## intermetallic Ta6NbIr [Cmmm]
r²SCAN results
bare Drude plasma energy: 5.69 eV
unscreened plasma energy (minimum over polarisation directions): 5.10 eV
energy of the lowest plasmon mode: 22.61 eV
localised surface plasmon Q factor (−ε1/ε2) for 633 nm light: 0.25
solar absorptance of an opaque sample: 34 %
T_lum (film thickness 10 nm): 18 %

## intermetallic Pd6Zn5Al [Immm]
r²SCAN results
bare Drude plasma energy: 7.12 eV
unscreened plasma energy (minimum over polarisation directions): 5.90 eV
localised surface plasmon Q factor (−ε1/ε2) for 633 nm light: 0.87
solar absorptance of an opaque sample: 31 %
T_lum (film thickness 10 nm): 43 %
energy width ΔE of the hyperbolic window: 0.00 eV